Calculated properties

Co-Ni-Cu compound CoNi$_{7}$Cu$_{4}$ [#164] | r2SCAN+SOC | magnetic anisotropy energy density -0.24 MJ/m³ | magnetocrystalline anisotropy (MCA) -0.028 meV per magnetic atom
K$_{2}$NpI$_{2}$Cl$_{4}$ [#12] | r2SCAN+rVV10 | net magnetic moment μ 0.00 μ_B/atom
MgCoFeO4 [P4122] | r2SCAN+U shifted to the HSE06 gap | long-wavelength index of refraction 2.16 | high-frequency relative permittivity 4.69 | refractive index at a wavelength of 589 nm 2.26 | Δn (long-wavelength limit) 0.021 | birefringence at 589 nm 0.025 | Abbe value 16
LiPb(CO$_{3}$)$_{2}$ [#148] | DFT-HSE06 | theoretical E$_{g}$^dir 1.21 eV | theoretical band gap with SOC 0.91 eV
K2PrBiS4 [P2/m] | DFT-HSE06 (remark: 4f levels left out) | theoretical band gap with SOC 2.33 eV | theoretical spin-orbit-corrected direct band-gap energy 2.41 eV
Sm2Mo2C3 [C2/m] | DFT-r2SCAN | hull distance 12 meV atom⁻¹
PbAl2O4 [Ama2] | DFT-r2SCAN | rms vibrational amplitude of lead along a single axis at T = 0 K 0.036 angstrom | rms vibrational amplitude of aluminum along a single axis at T = 0 K 0.044 angstrom | rms vibrational amplitude of oxygen along a single axis at T = 0 K 0.060 angstrom
strontium palladium iridium oxide Sr$_{3}$PdIrO$_{6}$ [#15], 193Ir Mössbauer spectroscopy | DFT-r2SCAN | Ir quadrupole splitting -4.28 mm/s | principal EFG component V$_{zz}$ at the Ir site -25.3 ×10²¹ V/m² | quadrupole asymmetry parameter for iridium 0.78
La2Ir [P42/mnm], 193Ir Mössbauer spectrum | DFT-r2SCAN | Ir quadrupole splitting -2.95 mm/s | principal EFG component V$_{zz}$ at the Ir site -17.6 ×10²¹ V/m² | quadrupole asymmetry parameter for iridium 0.75
cubic Pd$_{3}$Sn(100)/orthorhombic LaAsTe(001) | r2SCAN+rVV10 with HSE06 band edges (remark: this method failed a lab check: a barrier's change between two metals on one substrate) | φ$_{Bp}$ 0.26 eV
francium sodium cadmium fluoride Fr$_{2}$NaCdF$_{6}$ [#225] | DFT-r2SCAN | magnon stiffness 377 meV Å² | exchange constant A 0.82 pJ/m
ordered In$_{0.2}$Al$_{0.8}$Sb [#44], Sb-on-In antisite | DD-RSH-CAM | (2+/1+) thermodynamic transition level above the valence band edge 0.39 eV | (1+/0) thermodynamic transition level above the valence band edge 0.75 eV | (0/1−) thermodynamic transition level above the valence band edge 1.51 eV | (0/1−) thermodynamic transition level below the conduction band edge 0.12 eV
potassium copper gold sulfide KCuAu$_{2}$S$_{2}$ [#12], 197Au Mössbauer spectroscopy | r2SCAN+rVV10 | Au quadrupole splitting -4.67 mm/s | principal EFG component V$_{zz}$ at the Au site -44.0 ×10²¹ V/m² | quadrupole asymmetry parameter for gold 0.10
Ba12PtAu6 [R-3], 197Au Mössbauer spectrum | DFT-r2SCAN | Au quadrupole splitting -1.60 mm/s | principal EFG component V$_{zz}$ at the Au site -14.0 ×10²¹ V/m² | quadrupole asymmetry parameter for gold 0.71
Ca$_{5}$Sb$_{2}$As [#62] | r2SCAN+rVV10 | hull distance 0.0 meV atom⁻¹ | E$_{coh}$ 3.73 eV per atom | ρ 3.71 g cm⁻³ | ΔH$_{f}$ (incl. SOC) -1.268 eV per atom
cesium rhenium fluoride CsReF$_{6}$ [#148] | DFT-r2SCAN | rms vibrational amplitude of cesium along a single axis at T = 298 K 0.178 angstrom | rms vibrational amplitude of rhenium along a single axis at T = 298 K 0.155 angstrom | rms vibrational amplitude of fluorine along a single axis at T = 298 K 0.214 angstrom
Ni-Ir-Pt compound Ni$_{14}$IrPt [#38], 193Ir Mössbauer spectroscopy | DFT-r2SCAN | Ir quadrupole splitting -0.81 mm/s | principal EFG component V$_{zz}$ at the Ir site -4.75 ×10²¹ V/m² | quadrupole asymmetry parameter for iridium 0.80
Ta-Au compound Ta$_{3}$Au$_{2}$ [#139], 197Au Mössbauer spectroscopy | DFT-r2SCAN | Au quadrupole splitting -1.23 mm/s | principal EFG component V$_{zz}$ at the Au site -11.6 ×10²¹ V/m² | quadrupole asymmetry parameter for gold 0.00
Sr-Mg-Au compound Sr$_{8}$Mg$_{2}$Au [#12], 197Au Mössbauer spectroscopy | DFT-r2SCAN | Au quadrupole splitting -2.03 mm/s | principal EFG component V$_{zz}$ at the Au site -17.7 ×10²¹ V/m² | quadrupole asymmetry parameter for gold 0.70
rubidium cobalt uranium sulfide RbCoUS$_{3}$ [#63] | DFT-r2SCAN | electron occupation of the 4p subshell per rubidium atom 6.0 | barycentre of the filled part of the Rb 4p band referenced to the Fermi energy -11.92 eV | electron occupation of the 3d subshell per cobalt atom 7.6 | barycentre of the filled part of the Co 3d band referenced to the Fermi energy -2.52 eV | electron occupation of the 6d subshell per uranium atom 2.5 | electron occupation of the 5f subshell per uranium atom 3.0
EuZr(BO$_{3}$)$_{2}$ [#148] | r2SCAN+SOC | orbital magnetic moment of europium with spins along c -0.026 Bohr magnetons | orbital moment per Eu atom (M ∥ a) -0.032 Bohr magnetons
ordered Ga$_{0.25}$Al$_{1.75}$O$_{3}$ [#148], N-for-O substitution, 18f site at (0.0, 0.16, 0.25), most favorable growth conditions for the defect | r2SCAN with HSE06 band edges | formation energy in the +2 charge state with the Fermi level at the valence band maximum 0.64 eV
Cu$_{2}$Al$_{2}$SeS$_{3}$ [#5] | GW (G0W0 from r2SCAN) | theoretical E$_{g}$^dir 3.03 eV | theoretical band gap with SOC 3.02 eV | theoretical spin-orbit-corrected direct band-gap energy 3.02 eV
Mg-Au-Al compound Mg$_{3}$Au$_{3}$Al$_{2}$ [#193] | DFT-r2SCAN | magnitude of C$_{Q}$(Au) 34.9 MHz | highest-frequency Au NQR line 18.3 MHz
yttrium selenide YSe$_{2}$ [#14] | r2SCAN+SOC (remark: The undoped crystal's own electrons and holes change the coefficient by 10 μV/K or more up to 10¹⁹ per cm³ at 600 K and up to 10¹⁹ at 900 K, and the second set's often at heavier doping and lower temperature too. Those values hang on the gap, and on giving electrons and holes the same relaxation time. r2SCAN usually makes a gap too narrow. HSE06 gives these bands a gap of 0.54 eV) | undoped electrical conductivity over relaxation time at room temperature 0.021 ×10¹⁸ per Ω m s
BaOsTeO$_{6}$ [#149] | DFT-r2SCAN | magnitude of C$_{Q}$(Os) 471 MHz | highest-frequency Os NQR line 236 MHz
wurtzite-stannite Cu$_{2}$MgSiS$_{4}$, Si vacancy defect | DFT-HSE06 | (2−/3−) thermodynamic transition level above the valence band edge 2.08 eV | (2−/3−) thermodynamic transition level below the conduction band edge 0.98 eV | (3−/4−) thermodynamic transition level above the valence band edge 2.44 eV | (3−/4−) thermodynamic transition level below the conduction band edge 0.63 eV
magnesium iridium silicide MgIr$_{3}$Si$_{7}$ [#167] | DFT-r2SCAN | magnitude of C$_{Q}$(Ir) 79.3 MHz | highest-frequency Ir NQR line 39.7 MHz
SiC2N6H12F6 [C2/m] | r2SCAN+rVV10 | F a-axis RMS displacement at 298 K 0.145 angstrom | √⟨u_b²⟩ of F at 298 K 0.165 angstrom | rms vibrational amplitude of fluorine in the c direction at 298 K 0.194 angstrom
cesium rubidium cadmium fluoride Cs$_{2}$RbCdF$_{6}$ [#225] | DFT-HSE06 | maximum absolute local magnetic moment on Cd (atomic-sphere integration) 0.22 Bohr magnetons | maximum absolute local magnetic moment on F (atomic-sphere integration) 0.14 Bohr magnetons
Li4Ba3Sb4 [Immm], holes | HSE06+SOC | Seebeck coefficient α for a doping density of 1e+18/cm³ at 600 K -1 μV K⁻¹
barium oxide BaO$_{3}$ [#41], at a temperature of 300 K | DFT-r2SCAN | C$_{v}$-weighted anharmonic phonon linewidth as % of frequency 5.0